Computed values

non-crystalline InGaZnO4, O atom (bonded to 2 Ga and 1 Zn; 3.49 Å from the defect) at an O vacancy (charge 0; the missing O was bonded to 1 In, 1 Ga and 2 Zn; nearest metals In at 1.7 Å, Ga at 1.7 Å, Zn at 2.4 Å, Zn at 2.8 Å and In at 3.6 Å) by LAK on r²SCAN geometries (remark: such values missed their lab check; a learned potential made the glass) => ¹⁷O quadrupole coupling constant (C_Q) -4.87 MHz